DFT results

Calculations on ZnTaSi2N4 (P-6m2) with r2SCAN yield a magnetization M of 0.00 μ_B/atom.